Computed values

We ran r²SCAN+rVV10 (on a learned potential's structures, which DFT didn't relax again where its forces were small, with any size correction from that potential's own relaxations) on Ag₃I₂Cl in No. 63 (ion: Ag, by: vacancy, directions: 1) and found that its migration barrier for vacancy-mediated Ag diffusion is 0.05 eV.